Computed values

hybrid DFT (HSE06) predicts that a Si vacancy near the SiO$_2$-covered polar faces of 4H-SiC (in 4H-SiC, 3.2 Å from interface 1 on the Si face (0001) facing SiO$_2$, bonded to 4 C) (remark: one site in one model; a metastable level; the defect moves or rebonds away from this site; this method missed its lab check; includes rebonding) has a vertical charge transition level (charge 0 to -1) above the valence-band maximum of 4H-SiC of 3.06 eV, a relaxation energy after the vertical transition from charge 0 to -1 of 1.61 eV, a vertical charge transition level (charge -1 to 0) above the valence-band maximum of 4H-SiC of 0.98 eV, a relaxation energy after the vertical transition from charge -1 to 0 of 0.47 eV and a 1D configuration coordinate offset ΔQ, charge states 0/-1 of 9.9 amu^½ Å.